First-principles data

Crystal  Space group  System  Method  Remark  Result
copper metasilicate (CuSiO3)  No. 51  Se_Cu defect, 1 of 8 replaced  PBEsol+DMFT  not the ground state  largest lasting moment of a d shell in the paramagnet 0.875 μB; largest instantaneous moment of a d shell 0.944 μB
RuPtZnAl  No. 216  -  DFT (r2SCAN)  -  lattice constant a 6.011 Å; density 11.88 g/cm³; mean distance to the nearest neighbour 2.603 Å; shortest distance between two atoms 2.603 Å
Ca2YAu2AgIn3  Cm  Hf substituting for Ca, 1 in 6  DFT (PBEsol)  -  density of states within about 0.4 eV of the Fermi level 0.456 states/eV per atom
YRhAu2  No. 139  -  DFT-LDA  -  energy of formation -0.69 eV per atom
Pt2B  No. 194  Sb_Pt defect, 1 of 16 replaced  r2SCAN+SOC  -  substitution energy 0.93 eV
HfSeTe  No. 8  -  rVV10  -  volume 28.8 Å³ per atom
Ni5Ru3  No. 38  -  WC  -  density of states within about 0.4 eV of the Fermi level 1.585 states/eV per atom
RuBr3  P63/mcm  neutral Br vacancy, 24-atom cell, Ru-rich  rVV10  -  defect formation energy 1.64 eV